{"formula": "half-Heusler LiZnAs", "sg": "F-43m", "xc": "r2SCAN+rVV10", "formation energy per atom [eV per atom]": -0.61}
{"formula": "Ti6Sn2O", "sg": "P-3m1", "xc": "r2SCAN", "formation energy per atom [eV per atom]": -0.94}